Calculated properties

DFT (r2SCAN) predicts that MnCoNiSi in F-43m has a log-log slope of magnetic moment versus volume of 0.51 and a bulk modulus −V(∂P/∂V) of 193 GPa.